DFT results

| Crystal | Space group | Theory | Result |
|---|---|---|---|
| OsCaF₆ | R-3 | r2SCAN | Os-site Vzz 44.2 ×10²¹ V/m²; asymmetry parameter of the electric field gradient at Os 0.29 |
| In₃IrTi₁₂ | P4/mmm | r2SCAN | Ir-site Vzz 21.7 ×10²¹ V/m²; asymmetry parameter of the electric field gradient at Ir 0.00; absolute value of eQV_zz/h at the iridium nucleus 428 MHz; highest ν_NQR(Ir) 214 MHz |
| ZnPtIr₂Mg₂Y₃ | Amm2 | r2SCAN | Ir-site Vzz 17.9 ×10²¹ V/m²; asymmetry parameter of the electric field gradient at Ir 0.50 |
| Ba2AuGa7 | P-4m2 | r2SCAN | Au-site Vzz -9.05 ×10²¹ V/m²; asymmetry parameter of the electric field gradient at Au 0.00 |
| Hg₃Po₂Br₂ | I2₁3 | r²SCAN+rVV10 | Hg-site Vzz -46.2 ×10²¹ V/m²; asymmetry parameter of the electric field gradient at Hg 0.25; absolute value of eQV_zz/h at the mercury nucleus 433 MHz; highest ν_NQR(Hg) 219 MHz |
| Ca3Pt2Ga9 | Immm | r2SCAN | Pt-site Vzz 11.5 ×10²¹ V/m²; asymmetry parameter of the electric field gradient at Pt 0.56 |
| Au₄V | I4/m | r2SCAN | Au-site Vzz -4.32 ×10²¹ V/m²; asymmetry parameter of the electric field gradient at Au 0.06 |
| Ga₂PtY | Cmcm | r2SCAN | Pt-site Vzz 12.7 ×10²¹ V/m²; asymmetry parameter of the electric field gradient at Pt 0.20 |
| Cu₂Pd₈Ni | C2/m | r2SCAN | Ni-site Vzz -2.41 ×10²¹ V/m²; asymmetry parameter of the electric field gradient at Ni 0.98; absolute value of eQV_zz/h at the nickel nucleus 9.45 MHz; highest ν_NQR(Ni) 5.42 MHz; Cu-site Vzz 0.66 ×10²¹ V/m²; asymmetry parameter of the electric field gradient at Cu 0.61 |
| Au₂AgBa₃ | Cmmm | r2SCAN | Au-site Vzz -2.52 ×10²¹ V/m²; asymmetry parameter of the electric field gradient at Au 0.40; absolute value of eQV_zz/h at the gold nucleus 33.3 MHz; highest ν_NQR(Au) 17.1 MHz |
| La4Cu3Au | Pmm2 | r2SCAN | Au-site Vzz 24.1 ×10²¹ V/m²; asymmetry parameter of the electric field gradient at Au 0.16; absolute value of eQV_zz/h at the gold nucleus 319 MHz; highest ν_NQR(Au) 160 MHz |
| AlInAu₂Sc₂Li₂ | P-4m2 | r2SCAN | Au-site Vzz -7.20 ×10²¹ V/m²; asymmetry parameter of the electric field gradient at Au 0.96 |